Simulation summary

Q: What does r2SCAN+rVV10 give for a free-standing (101) film of 6 cation layers cut from tetragonal (P42/nmc) ZrO2 (indexed on a 3.6 × 3.6 × 5.2 Å cell, with 2 H2O taken up on each face, doped with 2 La for Zr and 1 O vacancy per 45 Å² cell, dopants in the middle layers) (remark: not checked against measurements)?
A: The mean doping-induced bond-vector change in cation layer 1 from the surface, averaged over both faces is 0.15 Å, the mean doping-induced bond-vector change in cation layer 2 from the surface, averaged over both faces is 0.18 Å and the mean doping-induced bond-vector change in cation layer 3 from the surface, averaged over both faces is 0.39 Å.

Q: What does r2SCAN+rVV10 give for an isolated TiO$_2$(101) slab of 6 cation layers cleaved from bulk anatase (I41/amd) (La,F co-doped 2×1 cell, 1 La on Ti and 1 F on O per 39 Å² cell, bare, dopants in the middle layers) (remark: not checked against measurements)?
A: The mean doping-induced bond-vector change in cation layer 1 from the surface, averaged over both faces is 0.04 Å, the mean doping-induced bond-vector change in cation layer 2 from the surface, averaged over both faces is 0.10 Å and the mean doping-induced bond-vector change in cation layer 3 from the surface, averaged over both faces is 0.23 Å.

Task: estimate the r2SCAN+rVV10 result for a vacuum-separated ZrO$_2$ (101) slab containing 6 cation planes and constructed from the tetragonal structure (space group P42/nmc) (orientation indexed to a 3.6 × 3.6 × 5.2 Å cell, clean slab, 1 substitutional Ti at Zr sites in each 45 Å² lateral cell, dopants in cation layer 1 from the surface) (remark: not checked against measurements).
Answer: average bond-vector distortion on doping, cation layer 1 counted from the dopant side 0.40 Å, average bond-vector distortion on doping, cation layer 2 counted from the dopant side 0.17 Å, average bond-vector distortion on doping, cation layer 3 counted from the dopant side 0.05 Å, average bond-vector distortion on doping, cation layer 4 counted from the dopant side 0.01 Å, average bond-vector distortion on doping, cation layer 5 counted from the dopant side 0.01 Å and average bond-vector distortion on doping, cation layer 6 counted from the dopant side 0.01 Å

Q: What does r2SCAN+rVV10 give for an unsupported (001) nanosheet comprising 6 cationic layers of orthorhombic Pca21-HfO$_2$ (polar axis c, each 1 by 2 cell of 52 Å² takes up 2 OH⁻ on the positive face and as many H⁺ on the negative, and has 1 O vacancy plus mid-film doping with 1 Mg for Hf) (remark: not checked against measurements; the doped film is only metastable; includes a lasting rearrangement of the host)?
A: The mean Δ bond vector, doped vs undoped, cation layer 1 from the positive end of the polarization is 0.02 Å, the mean Δ bond vector, doped vs undoped, cation layer 2 from the positive end of the polarization is 0.04 Å, the mean Δ bond vector, doped vs undoped, cation layer 3 from the positive end of the polarization is 0.16 Å, the mean Δ bond vector, doped vs undoped, cation layer 4 from the positive end of the polarization is 0.27 Å, the mean Δ bond vector, doped vs undoped, cation layer 5 from the positive end of the polarization is 0.43 Å and the mean Δ bond vector, doped vs undoped, cation layer 6 from the positive end of the polarization is 0.42 Å.

Q: What does r2SCAN+rVV10 give for a free-standing (001) slab of monoclinic (P21/c) ZrO$_2$ with 6 cation layers (p(2×1), clean surfaces, 1 substitutional Al at Zr sites with 1 F at O sites per 54 Å² cell, dopants in the surface cation layer) (remark: not checked against measurements)?
A: The average bond-vector distortion on doping, cation layer 1 counted from the dopant side is 0.51 Å, the average bond-vector distortion on doping, cation layer 2 counted from the dopant side is 0.22 Å, the average bond-vector distortion on doping, cation layer 3 counted from the dopant side is 0.05 Å, the average bond-vector distortion on doping, cation layer 4 counted from the dopant side is 0.02 Å, the average bond-vector distortion on doping, cation layer 5 counted from the dopant side is 0.01 Å and the average bond-vector distortion on doping, cation layer 6 counted from the dopant side is 0.01 Å.

Q: What does r2SCAN+rVV10 give for a vacuum-separated Hf$_{0.5}$Zr$_{0.5}$O$_2$ (101) slab containing 6 cation planes and constructed from the tetragonal structure (space group P42/nmc) (indexing cell 3.6 × 3.6 × 5.2 Å, Hf–Zr alternating-plane order, bare faces, 2 Nd-for-Hf and 1 O vacancy per 45 Å² cell, dopants in the second cation layer from the surface) (remark: not checked against measurements; the doped film is only metastable)?
A: The average bond-vector distortion on doping, cation layer 1 counted from the dopant side is 0.53 Å, the average bond-vector distortion on doping, cation layer 2 counted from the dopant side is 0.39 Å, the average bond-vector distortion on doping, cation layer 3 counted from the dopant side is 0.16 Å, the average bond-vector distortion on doping, cation layer 4 counted from the dopant side is 0.08 Å, the average bond-vector distortion on doping, cation layer 5 counted from the dopant side is 0.04 Å and the average bond-vector distortion on doping, cation layer 6 counted from the dopant side is 0.04 Å.

Task: estimate the r2SCAN+rVV10 result for a free-standing (101) film of 6 cation layers cut from tetragonal (P42/nmc) Hf0.5Zr0.5O2 (indexed on a 3.6 × 3.6 × 5.2 Å cell, Hf and Zr in alternate planes, bare, doped with 1 Si for Hf per 45 Å² cell, dopants in the outermost cation layer) (remark: not checked against measurements; the doped film is only metastable).
Answer: average bond-vector distortion on doping, cation layer 1 counted from the dopant side 0.79 Å, average bond-vector distortion on doping, cation layer 2 counted from the dopant side 0.33 Å, average bond-vector distortion on doping, cation layer 3 counted from the dopant side 0.14 Å, average bond-vector distortion on doping, cation layer 4 counted from the dopant side 0.04 Å, average bond-vector distortion on doping, cation layer 5 counted from the dopant side 0.02 Å and average bond-vector distortion on doping, cation layer 6 counted from the dopant side 0.03 Å

Task: estimate the r2SCAN+rVV10 result for a free-standing (-111) film of 6 cation layers cut from monoclinic (P21/c) HfO2 (bare, doped with 1 Nb for Hf and 1 N for O per 44 Å² cell, dopants in the second cation layer) (remark: not checked against measurements).
Answer: average bond-vector distortion on doping, cation layer 1 counted from the dopant side 0.07 Å, average bond-vector distortion on doping, cation layer 2 counted from the dopant side 0.09 Å, average bond-vector distortion on doping, cation layer 3 counted from the dopant side 0.04 Å, average bond-vector distortion on doping, cation layer 4 counted from the dopant side 0.02 Å, average bond-vector distortion on doping, cation layer 5 counted from the dopant side 0.01 Å and average bond-vector distortion on doping, cation layer 6 counted from the dopant side 0.00 Å